DFT results

## hydroxyl-covered (0001) face of alpha-Al$_2$O$_3$ bearing 15.3 bridged OH groups per square nanometre, N atom (in a molecule with no bond to the surface; bonded to H, C and N; donating an H bond to O) of intact adsorbed 1,2,4-triazole, coverage 0.73 per nm²
r²SCAN ΔSCF on r²SCAN+rVV10 geometries results
remark: not checked against measurements
core-level N 1s binding-energy shift (relative to N bonded to H, C and N in gaseous triazole): -2.18 eV
initial-state part of the N 1s shift (relative to N bonded to H, C and N in gaseous triazole): -1.05 eV
final-state (screening) part of the N 1s shift (relative to N bonded to H, C and N in gaseous triazole): -1.13 eV